We ran rVV10 on Ga2Se2S3 (C2/m) (remark: doubtful: the cell and its end members may not have kept one structure) and found that its ΔH_mix relative to Ga2Se5 (C2/m) and Ga2S5 (C2/m) is -4.648 meV per atom.